- MgHfO2F2 (space group Cmmm): r²SCAN volume 12.0 Å³ per atom
- rock-salt GeS (space group Fm-3m), (100) surface: r²SCAN surface energy 0.09 J/m²